WMoS2Se2 (#187), under biaxial strain of -1.5% in the (0001) plane
functional: PBE+D3(BJ)
atomic volume: 18 A^3/atom

Ca4SbNbS8 (#12)
functional: PET-MAD-S 1.6 (machine-learned potential)
atomic volume: 24 A^3/atom

Y3TiO6 (#189), under biaxial strain of -1% in the (0001) plane
functional: GGA-PBEsol
net spin moment: 0.1 μ_B/atom

Ru2CuAl6 (#12)
functional: GGA-PBE
atomic volume: 14 A^3/atom